{"compound": "Zr2ZnN", "space_group": "R-3m", "system": "(11-20) surface, 8.1 Å film", "method": "vdW-DF-cx", "work function [eV]": 2.7}
{"compound": "CsRb4I5", "space_group": "R-3m", "system": "(11-20) surface, 5.2 Å film", "method": "DFT (PBEsol)", "ionization potential [eV]": 5.5}